Computed values

According to r2SCAN+rVV10, the reaction In-O + NH3 → In-NH2 + H-O of one molecule with one In-O bond in In2O3 in the amorphous state (at one 2.15 Å bond picked for a low product, with the attacked In bonded to 6 O, and the leaving O to 4 In at angles of 95°, 103° and 124° to the bond, in the product) (remark: a learned potential made the glass; other bonds change too) has a leaving-group distance d(In–O_lg) at the attacked In of 2.90 angstrom, an In–N distance (attacked atom to the molecule's N) of 2.14 angstrom, a distance d(N–H) between the molecule's N and the H being transferred of 3.64 angstrom and a separation between the departing oxygen and the hydrogen being transferred of 1.02 angstrom.
According to r2SCAN+rVV10, the reaction In-O + NH3 → In-NH2 + H-O of one molecule with one In-O bond in InGaZnO4 in the amorphous state (at one 2.13 Å bond picked as typical, with the attacked In bonded to 5 O, and the leaving O to 1 Ga, 2 Zn and 1 In at angles of 110°, 114° and 116° to the bond, in the product) (remark: a learned potential made the glass; other bonds change too) has a leaving-group distance d(In–O_lg) at the attacked In of 3.54 angstrom, an In–N distance (attacked atom to the molecule's N) of 2.20 angstrom, a distance d(N–H) between the molecule's N and the H being transferred of 1.92 angstrom and a separation between the departing oxygen and the hydrogen being transferred of 0.97 angstrom.